Calculated properties

crystal, system, method, remark, ¹⁷O NMR quadrupolar coupling parameter C_Q [MHz]
amorphous InGaZnO4 of low density (4.75 g/cm³), "O atom (bonded to 1 In, 1 Ga and 2 Zn; 2.92 Å from the defect) at an O vacancy (charge +2; the missing O was bonded to 1 In and 2 Zn; nearest metals In at 2.3 Å, Zn at 2.5 Å, Zn at 2.8 Å, Ga at 3.2 Å and Ga at 3.4 Å)", HSE06 on r2SCAN geometries, such values missed their lab check; a learned potential made the glass, 1.21